[r2SCAN] amorphous In-Ga-O with In:Ga = 1:1, Ga atom (bonded to 4 O; 3.80 Å from the defect) at interstitial H (charge -1; as a hydroxyl; nearest metals In at 2.6 Å, In at 2.7 Å, Ga at 2.8 Å, In at 2.8 Å and In at 3.0 Å) (remark: such values missed their lab check; a learned potential made the glass; the structure isn't a minimum in HSE06; metals trap two of the electrons, and in HSE06 such forms are almost never as stable as charge +1; includes a lasting rearrangement of the glass): ⁷¹Ga quadrupole coupling constant (C_Q) = -10.5 MHz, quadrupolar asymmetry parameter ηQ = 0.56
[transition-state theory on optB88-vdW//r²SCAN+rVV10] clean Mo(110) surface, tricarbonyl(cycloheptatriene)molybdenum adsorbed on a full inhibitor layer of 3-hexyne (bound by hexyne → C6H9* + ½ H2; 3.3 per nm²), 1.54 nm² cell, gas at 10 Pa (remark: not checked against measurements; with estimated vibrations): lg θeq for molecular adsorption at 250 °C, with no reactions considered = -7.1
[ωB97X-D3(BJ)] gaseous BCl2(OtBu)⁺, doublet, cation of: (tert-butoxy)dichloroborane: zero-point vibrational energy (ZPVE) = 3.565 eV
[r²SCAN + transition-state theory with a kT/h prefactor] O vacancy in the vicinity of the a-InGa3Zn2O8/a-Al2O3 interface, 6.7 Å into the amorphous InGa3Zn2O8 from interface 2, total charge +2, reaction: H in the O vacancy + H on a nearby anion → the vacancy + H2 (remark: one path at one site in one model; the reactants have a lower arrangement; not checked against measurements): log10 of the zero-point-energy-corrected forward reaction frequency in Hz (s⁻¹) at 125 °C = 0.1, log10 of the zero-point-energy-corrected forward reaction frequency in Hz (s⁻¹) at 400 °C = 5.6
[RPBE] CO adsorbed on bare RuAl(110), coverage 1.00 per nm², intact (remark: the same calculation in r2SCAN+rVV10 missed its lab check): adsorption energy, defined as E(adsorbate/surface) − E(surface) − E(free adsorbate) = -1.92 eV
[ωB97M-V/C-PCM//B3LYP-D4 with no outer waters] the aqueous half-reaction [WO4]²⁻ + 2 H2O + H⁺ + e⁻ ⇌ [WO(OH)5]²⁻ (remark: the same calculation in ωB97M-V/SMD missed its lab check): standard reduction potential vs. SHE = -1.00 V
[r²SCAN ΔSCF on r²SCAN+rVV10 geometries] bare monoclinic ZrO2(-111), surface O atom (bonded to H and 2 Zr; 0.1 Å above the adsorbate-free surface's top heavy atom) beside reacted HCOOH (split into CHO2 (on Zr) and H (on O)), coverage 0.75 per nm² (remark: its lab check passed, but had no case like this; other products may be lower): O 1s BE (vs. E_vac of the adsorbate-free surface, one-point calibration to experiment) = 536.72 eV, O 1s binding energy shift relative to the substrate peak = 1.58 eV, initial-state component of the O 1s binding energy shift with respect to the substrate line = 0.41 eV, final-state relaxation term in BE(O 1s) − BE(substrate O 1s) = 1.17 eV
[HSE06 + transition-state theory with a kT/h prefactor] a regular Al-O bond near the interface of amorphous Al2O3 on amorphous In3GaZn2O8, 0.0 Å into the amorphous Al2O3 from interface 1, total charge 0, reaction: among the atoms of Al-O + HF, a step that breaks Zn-O, Zn-O, O-H, O-Al and Al-O and forms Ga-O, Zn-O, Zn-O, Zn-O, O-H and Al-O (remark: one path at one site in one model; a more direct path may be much lower; may include a change elsewhere in the stack; not checked against measurements): log10 of the zero-point-energy-corrected forward reaction frequency in Hz (s⁻¹) at 125 °C = 6.7, log10 of the zero-point-energy-corrected forward reaction frequency in Hz (s⁻¹) at 400 °C = 9.4, common logarithm of the zero-point-corrected back-reaction rate in s⁻¹ at 125 °C = 4.2, common logarithm of the zero-point-corrected back-reaction rate in s⁻¹ at 400 °C = 8.0
[HSE06 ΔSCF on r²SCAN geometries] In-Ga-Zn oxide (amorphous, 1:3:2 metal atomic ratio), Ga atom (neighbours O at 1.85, 1.88 and 1.89 Å; H at 1.58 Å; nearest metal Zn at 2.91 Å; 1.58 Å from the defect) at interstitial H (charge -1; as H on metal; nearest metals Ga at 1.6 Å, Ga at 2.5 Å, Zn at 2.8 Å, Zn at 2.9 Å and Zn at 3.4 Å) (remark: not checked against measurements; a learned potential made the glass; usually not the lowest form at this charge; includes a lasting rearrangement of the glass; without the cell's charged background, about 0.2 eV higher per unit of positive charge): gallium 2p core-level binding energy minus its mean value in the film without defects = -0.57 eV
[LAK ΔSCF on r²SCAN geometries] In-Ga-Zn oxide (amorphous, 1:1:2 metal atomic ratio), defect-free, quenched sample 2 (remark: such values missed their lab check; a learned potential made the glass): change in mean BE(O 1s) − mean BE(In 3d) vs. crystalline In2O3 = 0.19 eV, avg. O 1s − Ga 2p BE separation shift (sample minus β-Ga2O3 crystal) = -0.23 eV, change in mean BE(O 1s) − mean BE(Zn 2p) vs. crystalline ZnO = -0.30 eV
[rev-vdW-DF2] reaction Ti(N(CH3)2)* + H* → Ti* + HN(CH3)2* on N/Ti-terminated TiN(100) (remark: this method puts whole depositions too far uphill): energy change of the surface reaction, each species adsorbed on its own = 0.52 eV
[HSE06 on r²SCAN+rVV10 geometries] antipolar Pbca-ZrO2 with 3.12% of the host cations replaced by beryllium and 1.56% of the oxygen sites left vacant to compensate, stress-free, one quasi-random Zr31BeO63 cell (remark: not checked against measurements): highest occupied state relative to that of the ferroelectric Pca2_1 phase (anion alignment) = -0.04 eV, lowest unoccupied level relative to that of the polar Pca21 phase, aligned at the anions = 0.15 eV